Calculations on CF$_{2}$ on amorphous HfO$_{2}$ bearing 6.7 nm⁻² F (adsorbed as the whole molecule, 0.84 per square nanometre) with HSE06-D3//r2SCAN+rVV10 (remark: not checked against measurements; one small patch, and a learned potential made the glass; the surface is metastable, as it has a lower form; at best metastable, as a reacted form is lower in r2SCAN+rVV10; a bond of the surface opens) yield an electronic adsorption energy ΔE$_{ads}$, exothermic negative of -1.44 eV.
With ωB97M-V//r2SCAN+rVV10, we obtain for RuO$_{4}$/β-Si$_{3}$N$_{4}$(0001) with 6.0 OH and 6.0 NH per nm² (adsorbed as the whole molecule, 0.67 per square nanometre) (remark: not checked against measurements; the surface is metastable, as it has a lower form) an electronic adsorption energy ΔE$_{ads}$, exothermic negative of -0.47 eV.
Calculations on acetic acid adsorbed on TiN(111), with a full layer of O in the places of the next N (adsorbed as the whole molecule, 1.08 per square nanometre) with rev-vdW-DF2 (remark: not checked against measurements; an idealized termination; at best metastable, as a reacted form is lower in r2SCAN+rVV10; a bond of the surface opens) yield an electronic adsorption energy ΔE$_{ads}$, exothermic negative of -0.71 eV.
With HSE06-D3//r2SCAN+rVV10, we obtain for Mo(CO)6 adsorbed on fluorinated β-Ga2O3(010), with 2.9 terminal F and 8.7 bridging F per nm² (coverage 0.73 per nm², intact) (remark: not checked against measurements; the surface is metastable, as it has a lower form) an electronic adsorption energy ΔE$_{ads}$, exothermic negative of -0.92 eV.
With r2SCAN+rVV10, we obtain for C2H4 adsorbed on a free monolayer of MoS2 (coverage 0.72 per nm², intact) (remark: not checked against measurements) an electronic adsorption energy ΔE$_{ads}$, exothermic negative of -0.19 eV.
With ωB97M-V//r2SCAN+rVV10, we obtain for H2S adsorbed on fluorinated α-Al2O3(0001), with 5.1 terminal F and 5.1 bridging F per nm² (coverage 0.73 per nm², intact) (remark: not checked against measurements) an electronic adsorption energy ΔE$_{ads}$, exothermic negative of -0.64 eV.
Calculations on tricarbonyl(1,3-cyclohexadiene)ruthenium adsorbed on amorphous SiO2 with 4.1 F per nm² (adsorbed as the whole molecule, 0.69 per square nanometre) with r2SCAN+rVV10 (remark: not checked against measurements; one small patch, and a learned potential made the glass; the surface is metastable, as it has a lower form) yield an electronic adsorption energy ΔE$_{ads}$, exothermic negative of -0.77 eV.
With RPBE-D3//r2SCAN+rVV10, we obtain for HBr on Si(111) whose top Si atoms each carry one Cl (adsorbed as the whole molecule, 0.87 per square nanometre) (remark: not checked against measurements) an electronic adsorption energy ΔE$_{ads}$, exothermic negative of -0.16 eV.